C5H4N2S2 (P2_1/m) | r2SCAN+D3(BJ) (remark: doubtful) | hole mass (harmonic mean over directions): 3.474 m_e
Cs3NbO4 (I-42m) | DFT (PBEsol) | hole mass (harmonic mean over directions): 2.388 m_e | shear modulus (Hill average): 7.14 GPa | Young's modulus (Hill average): 19.78 GPa | elastic constant C11: 38.60 GPa | elastic constant C12: 22.92 GPa